{"compound": "a-Ga-Zn-O (cation ratio Ga:Zn = 1:5)", "system": "Zn atom (bonded to 4 O; 2.89 Å from the defect) at interstitial H (charge -1; as H on metal; nearest metals Zn at 1.8 Å, Zn at 1.8 Å, Zn at 2.6 Å, Zn at 2.8 Å and Zn at 2.8 Å)", "method": "r2SCAN", "remark": "not checked against measurements; a learned potential made the glass; usually not the lowest form at this charge; without the cell's charged background, about 0.2 eV higher per unit of positive charge; with the core hole its sign may differ", "Zn 1s XPS binding energy shift (initial-state approximation) referenced to the mean of all Zn sites in the defect-free film [eV]": -0.05, "Zn 1s binding energy shift in the initial-state approximation, relative to the same atom without the defect [eV]": -0.09}
{"compound": "gadolinium-doped tetragonal Hf0.75Zr0.25O2 (space group P42/nmc) with Gd on 6.25% of its cation sites and compensating vacancies on 1.56% of its O sites", "system": "fully relaxed Hf23Zr7Gd2O63 supercell, one special quasi-random structure", "method": "LDA", "remark": "not checked against measurements; 4f levels left out", "computed E_gap (counting any defect levels) [eV]": 4.12}
{"compound": "β-Si3N4(0001) with NH2 and NH coverages of 6.0 and 6.0 nm⁻²", "system": "band of the umbrella of CH3 bonded to C (one mode per cell) at the reacting site after the step N-H* + Ru(EtCp)(dmpd) → N-Ru(EtCp)* + Hdmpd (dmpd = 2,4-dimethylpentadienyl), in-plane cell area of 1.5 nm²", "method": "PBEsol", "remark": "such values missed their lab check in r2SCAN+rVV10; the product may have lower forms", "ω_harm [1/cm]": 1330}
{"compound": "hydroxylated monoclinic HfO2(-111) surface with terminal and bridging OH densities of 2.3 and 2.3 nm⁻², respectively", "system": "reaction O-H* + Fe(iPr-amd)2 → O-Fe(iPr-amd)* + HiPr-amd (first ligand exchange; iPr-amd = N,N'-diisopropylacetamidinato), A = 1.31 nm² per surface cell", "method": "ωB97M-V//r2SCAN+rVV10", "remark": "not checked against measurements", "adsorption energy prior to reaction, negative for binding [eV]": -2.27, "energy of the separated products relative to the separated reactants [eV]": -1.01, "energy change from the separated reactants to the separated products, at the energetically preferred site found [eV]": -1.49, "reaction energy from separated reactants to adsorbed products, before desorption [eV]": -2.59, "ΔE_des of the gaseous product [eV]": 1.58}